DFT results

| formula | space group | functional | cell volume per atom [Å³ per atom] |
|---|---|---|---|
| Na2Ni3VO8 | No. 7 | PBE+U | 12 |